First-principles data

| compound | symmetry | system | method | remark | A_iso(¹⁸³W) [MHz] |
|---|---|---|---|---|---|
| zincblende GaAs | F4̄3m | W_{Ga} defect, charge +1, spin 1, about Td symmetry, nucleus: W with 4 As at 2.46 Å, part of the defect and with the most spin | DD-PBE0 on HSE06 geometries | transition-metal guests' couplings missed their lab check; much of the isotropic part may be the PAW potential's error; the PAW potential made test molecules' isotropic parts too large; the orbital term is left out, and may be large; the isotropic part lacks core polarization | -55.0 |
| InGaZnO₄ | P2/m | (Mg_{Zn}–W_{In}) defect complex, Ga and Zn ordered in rows, charge +1, spin 1, on the In site with 6 O at a mean 2.19 Å, about C1 symmetry, nucleus: W with 6 O at 2.02 to 2.12 Å, part of the defect and with the most spin | PBEsol on HSE06 geometries | transition-metal guests' couplings missed their lab check; sensitive to the k-mesh; much of the isotropic part may be the PAW potential's error; the PAW potential made test molecules' isotropic parts too large; rough, as it's sensitive to the k-mesh; the orbital term is left out, and may be large; the isotropic part lacks core polarization | -23.5 |
| ordered Hf₀.₅Zr₀.₅O₂ | Pc | (W_{Hf}–Hᵢ) defect complex, polar orthorhombic phase, Hf and Zr in alternate (001) planes, charge 0, spin 1/2, about C1 symmetry, nucleus: W with 1 H at 1.65 Å and 7 O at 2.05 to 2.22 Å, part of the defect and with the most spin | PBEsol on HSE06 geometries | transition-metal guests' couplings missed their lab check; much of the isotropic part may be the PAW potential's error; the PAW potential made test molecules' isotropic parts too large; the orbital term is left out, and may be large; the isotropic part lacks core polarization | -136 |